compound & case & method & remark & result \\
\hline
hydroxylated α-cristobalite SiO$_{2}$(101) (4.9 single silanols/nm²) & reaction Ru(tmm)(CO)3 → Ru(tmm)(CO)2* + CO (Ru(tmm)(CO)3 = tricarbonyl(trimethylenemethane)ruthenium) at a full inhibitor layer of (dimethylamino)trimethylsilane (bound by SiMe3(NMe2) + H* → SiC3H9* + C2H7N; 2.5 per nm²), 1.63 nm² periodic slab, gas held at 10 Pa & transition-state theory on ωB97M-V//r2SCAN+rVV10 & not checked against measurements; with estimated vibrations & Arrhenius activation energy at 250 °C, relative to the adsorbed state 2.37 eV; log10 of the rate constant from the adsorbed state in s⁻¹ at 250 °C -9.2; log10(k$_{rev}$/s⁻¹) at 250 °C 7.4; log10 of the reaction probability at 250 °C -22.8 \\
amorphous HfO2 with 6.7 OH per nm², carrying the product of O-H* + MoCp2H2 → O-MoH(C5H5)2* + H2 & H2 adsorbed, 1.19 nm² cell & optB88-vdW//r2SCAN+rVV10 & not checked against measurements; one patch of a glass that a learned potential made; the reference surface relaxed to a lower form & energy of molecular adsorption, with negative values meaning bound -0.14 eV \\
bare W(110) surface & reaction C6H6N* + H2 → aniline + H* at a full inhibitor layer of aniline (bound by aniline → C6H6N* + ½ H2; 2.7 per nm²), slab cell with a surface area of 1.48 nm² & RPBE//r2SCAN+rVV10 & r2SCAN+rVV10 missed its lab check on layers' densities and losses & surface reaction barrier starting from the adsorbed state 0.96 eV; energy of the transition state with respect to the separated reactants 0.99 eV; largest local barrier along the path, from an on-path minimum 1.93 eV; energy change of reaction from isolated reactants to adsorbed products -0.01 eV; reaction energy from the separated reactants to the separated products -0.16 eV; desorption energy E$_{des}$ of the gas-phase product -0.15 eV \\
TiN(100) (clean surface) & reaction Mo(CO)6 → Mo(CO)5* + CO* at a full inhibitor layer of bis(dimethylamino)dimethylsilane (bound by SiMe2(NMe2)2 → SiC4H12N* + C2H6N*; 1.1 per nm²), 1.78 nm² periodic slab, gas held at 10 Pa & transition-state theory on optB88-vdW//r2SCAN+rVV10 & not checked against measurements; no saddle was found; the products lie above the transition state; with estimated vibrations & log₁₀ of the forward reaction rate per surface site (s⁻¹) at 250 °C, back reaction ignored 0.9 \\